Calculated properties

formula; symmetry; theory; wavenumber of the lowest-lying optical phonon at the Brillouin zone centre (negative if imaginary) [cm-1]
orthorhombic TiNbGe₄; F222; PET-OMAD-S (machine-learned potential); 106.7